Computed values

GGA-PBEsol gives SnCo2LaSi (#107) (at the lattice parameters of LaCo2SiGe) a calculated energy gap of 0.00 eV.
PET-OMAD-S (machine-learned potential) gives CuSrP (#187) a polycrystalline shear modulus in the Voigt-Reuss-Hill approximation of 48.60 GPa, a VRH Young's modulus of 117.7 GPa, a C11 of 166.1 GPa, a C12 of 49.20 GPa, a C13 of 17.31 GPa and a C33 of 125.4 GPa.
r2SCAN+D3(BJ)-ATM predicts that Al2CaSiGeO8 (#143) has an ε(0) of 6.5.
DFT-LDA gives PbSnGe2Te6 (#149) (under biaxial strain of -0.5% in the (0001) plane) a lowest optical phonon frequency at Γ (imaginary shown as negative) of 12.25 cm⁻¹.
HSE predicts that ordered Mg0.25Cd0.75O (#215) (under uniaxial strain of +0.75% in the [110] direction) has a V/N of 15.1 Å3/atom.
PET-OMAD-S (machine-learned potential) predicts that NbTaMo2C4 (#47) has a lowest optical phonon frequency at Γ (imaginary shown as negative) of -74.93 cm⁻¹.
PBEsol+D3(BJ) predicts that GaAlAg2S4 (#82) has a conduction-band effective mass of 0.18 m_0.
GGA-PBEsol gives Mn2BaP2 (#164) (remark: without LO-TO splitting) a highest optical phonon frequency at Γ of 382 cm⁻¹.
r²SCAN gives t-HfO2 a highest zone-center phonon frequency of the computed cell of 675.9 cm⁻¹.
GGA-PBEsol gives BaIn2Ga2 (I4/mmm) (at 6 GPa) a density of states N(E) averaged over approximately EF ± 0.2 eV of 0.210 states/eV per atom.
SOGGA gives CdAg2SiSe3Te (#8) a V/N of 25.9 Å3/atom.
r²SCAN predicts that Al2NbNi (#123) has a density of states N(E) averaged over approximately EF ± 0.2 eV of 0.537 states/eV per atom, an average electron speed at the Fermi level of 4.200 10⁵ m/s, a direction-averaged Drude plasma frequency of 4.518 eV, an unscreened plasma energy in the basal plane of 4.542 eV, a c-axis Drude plasma frequency of 4.471 eV and a directionally averaged resistivity–mean free path product of 11.49 10⁻¹⁶ Ω m².
MACE-MPA-0 (machine-learned potential) predicts that PdMoNbTa (#216) has a polycrystalline shear modulus in the Voigt-Reuss-Hill approximation of 45.09 GPa, a VRH Young's modulus of 126.8 GPa, a C11 of 255.8 GPa, a C12 of 207.4 GPa, a C44 of 68.34 GPa and a VRH Poisson's ratio of 0.406.
SevenNet-l3i5 (machine-learned potential) predicts that MgZnHg2S4 (Cm) has a bulk elastic modulus of 52 GPa.
GGA-PBEsol gives Al3PAs2 (Cmc21) an ε(0) of 11.3.
rev-vdW-DF2 predicts that ScZrRuAu (P4mm) has a calculated energy gap of 0.00 eV.
r²SCAN predicts that Pt5CdAs (#123) has a formation energy from the elements of -0.30 eV per atom.
r²SCAN gives α-V2O5 (under biaxial strain of -3% in the (100) plane) a maximum first-shell bond length around vanadium of 1.972 angstrom and a strain perpendicular to the (100) plane of 1.835 %.
GW (G0W0@HSE06) predicts that Al3InCd2O8 (#166) has a calculated energy gap of 4.13 eV.
DFT-LDA predicts that Cu2Pt4Sc2B (#139) has a density of states N(E) averaged over approximately EF ± 0.2 eV of 0.562 states/eV per atom.
vdW-DF2 gives InN (F-43m) (+1.6% biaxial strain in the (001) plane) an E_strained − E_unstrained of 3.047 meV/atom and an average in-plane stress (σxx + σyy)/2 (tensile > 0) of 1.845 GPa.
HISS predicts that InB3P4 (#115) has a calculated energy gap of 0.97 eV.
GGA-PBEsol predicts that Co2Sc2Mg (#71) (pressure: 1.5 GPa) (remark: without LO-TO splitting) has a highest optical phonon frequency at Γ of 345 cm⁻¹.
DD-RSH-CAM gives CaZrO3 (R-3) a calculated smallest direct gap of 8.248 eV.